Computed values

## MgCdHg2Te4 (space group Pmm2)
r²SCAN results
computed smallest direct gap: 0.640 eV

## InGaAl2O6 (space group R3), -1.2% biaxial strain in the (0001) plane
GW (G₀W₀@PBE) results
computed smallest direct gap: 5.189 eV

## Ge3Si5 (space group Pmm2)
HSE06 results
computed smallest direct gap: 1.224 eV

## ordered Hf0.5Zr0.5GeO4 (space group Cm), on the lattice of HfZrTi2O8
GGA-PBEsol results
computed smallest direct gap: 3.591 eV